monoclinic Ga2O3, (Be_Ga–Sn_Ga) defect complex, in its lowest form at each charge by HSE06 (remark: not checked against measurements) => defect relaxation volume in charge state +1 at E_F = E_VBM -0.3 Å^3, relaxation volume in charge state +1 with the Fermi level at the conduction band minimum 7.1 Å^3
α-Al2O3, C_i, in the lowest form on its migration path by r2SCAN (remark: depends on the cell's size; a rival form or path lies close; an unsure charge correction; not checked against measurements) => defect relaxation volume in charge state +4 at E_F = E_VBM 13.7 Å^3, relaxation volume in charge state +4 with the Fermi level at the conduction band minimum 45.5 Å^3
c-BN, (C_N–Si_B) defect complex, in its lowest form at each charge by HSE06 (remark: not checked against measurements) => Ω_rel at q = 0 8.4 Å^3, dE_f/dε for biaxial strain in the (001) plane, tension positive, q = 0 -332 meV/%, dE_f/dε for uniaxial stress ∥ [110] (ε > 0 in tension, q = 0, min. over orientations) -170 meV/%, rate of change of the formation energy with uniaxial-stress tensile strain along [110], q = 0, highest value over orientations -165 meV/%
rhombohedral perovskite LaAlO3, Co_Al, in its lowest form at each charge by r2SCAN (remark: rough, as the host's stress is far from linear; not checked against measurements) => defect relaxation volume in charge state -1 at E_F = E_VBM 8.7 Å^3, relaxation volume in charge state -1 with the Fermi level at the conduction band minimum 9.6 Å^3
hexagonal GaN, (Li_Ga–Sn_Ga) defect complex, in its lowest form at each charge by DD-r2SCAN (remark: not checked against measurements) => Ω_rel at q = 0 7.9 Å^3, dE_f/dε for biaxial strain in the (001) plane, tension positive, q = 0 -174 meV/%, dE_f/dε for uniaxial stress ∥ [100] (ε > 0 in tension, q = 0, min. over orientations) -76 meV/%, rate of change of the formation energy with uniaxial-stress tensile strain along [100], q = 0, highest value over orientations -48 meV/%
c-Si, (Pd_Si–H_i) defect complex, in its lowest form at each charge by r2SCAN => defect relaxation volume in charge state +1 at E_F = E_VBM 1.3 Å^3, relaxation volume in charge state +1 with the Fermi level at the conduction band minimum -1.5 Å^3, lowest (most negative or least positive) strain derivative of the formation energy among defect orientations, (001) biaxial tension, charge state +1, Fermi level at the valence band maximum -101 meV/%, biaxial strain coefficient of the defect formation energy ((001) plane, tensile positive), highest value over all orientations, charge state +1, Fermi energy at the valence-band edge 36 meV/%, lowest slope of formation energy vs. tensile strain among defect orientations, uniaxial stress along [110], charge +1, Fermi level at the valence band maximum -132 meV/%, formation energy change per unit tensile strain under [110] uniaxial stress, highest value over orientations, q = +1, E_F at the valence band maximum 37 meV/%
HfSiO4 in I41/amd, Y on Hf's site next to Y on Hf's site, in its lowest form at each charge by DD-r2SCAN (remark: the pair may not be bound; not checked against measurements) => defect relaxation volume in charge state -2 at E_F = E_VBM 18.5 Å^3, relaxation volume in charge state -2 with the Fermi level at the conduction band minimum 10.8 Å^3, sensitivity of the defect formation energy to biaxial tensile strain in the (001) plane, charge state -2, electron chemical potential at the VBM -378 meV/%, lowest slope of formation energy vs. tensile strain among defect orientations, uniaxial stress along [100], charge -2, Fermi level at the valence band maximum -180 meV/%, formation energy change per unit tensile strain under [100] uniaxial stress, highest value over orientations, q = -2, E_F at the valence band maximum -178 meV/%
2H-AlN, (Be_Al–Ge_Al) defect complex, in its lowest form at each charge by DD-r2SCAN (remark: not checked against measurements) => Ω_rel at q = 0 -4.0 Å^3, dE_f/dε for biaxial strain in the (001) plane, tension positive, q = 0 89 meV/%, dE_f/dε for uniaxial stress ∥ [100] (ε > 0 in tension, q = 0, min. over orientations) 30 meV/%, rate of change of the formation energy with uniaxial-stress tensile strain along [100], q = 0, highest value over orientations 35 meV/%
zinc blende InP, K_i, in the lowest form on its migration path by r2SCAN (remark: this method missed its lab check) => defect relaxation volume in charge state +1 at E_F = E_VBM 26.8 Å^3, relaxation volume in charge state +1 with the Fermi level at the conduction band minimum 40.5 Å^3
4H-SiC in P63mc, Mg on Si's site next to P on Si's site, in its lowest form at each charge by r2SCAN (remark: not checked against measurements) => defect relaxation volume in charge state +1 at E_F = E_VBM 4.8 Å^3, relaxation volume in charge state +1 with the Fermi level at the conduction band minimum 5.1 Å^3, sensitivity of the defect formation energy to biaxial tensile strain in the (001) plane, charge state +1, electron chemical potential at the VBM -179 meV/%, lowest slope of formation energy vs. tensile strain among defect orientations, uniaxial stress along [100], charge +1, Fermi level at the valence band maximum -103 meV/%, formation energy change per unit tensile strain under [100] uniaxial stress, highest value over orientations, q = +1, E_F at the valence band maximum -42 meV/%
beta-Si3N4 in P63/m, Al on Si's site next to C on Si's site, in its lowest form at each charge by r2SCAN (remark: not checked against measurements) => defect relaxation volume in charge state -1 at E_F = E_VBM -6.1 Å^3, relaxation volume in charge state -1 with the Fermi level at the conduction band minimum -8.4 Å^3, sensitivity of the defect formation energy to biaxial tensile strain in the (001) plane, charge state -1, electron chemical potential at the VBM 167 meV/%, lowest slope of formation energy vs. tensile strain among defect orientations, uniaxial stress along [100], charge -1, Fermi level at the valence band maximum 35 meV/%, formation energy change per unit tensile strain under [100] uniaxial stress, highest value over orientations, q = -1, E_F at the valence band maximum 66 meV/%
m-HfO2, (Lu_Hf–Cu_i) defect complex, in its lowest form at each charge by DD-r2SCAN (remark: not checked against measurements) => defect relaxation volume in charge state +2 at E_F = E_VBM 11.5 Å^3, relaxation volume in charge state +2 with the Fermi level at the conduction band minimum 14.0 Å^3, sensitivity of the defect formation energy to biaxial tensile strain in the (001) plane, charge state +2, electron chemical potential at the VBM -231 meV/%, strain sensitivity of the charged-state formation energy at the VBM, q = +2, uniaxial tensile stress along [100], signed per unit tensile strain -95 meV/%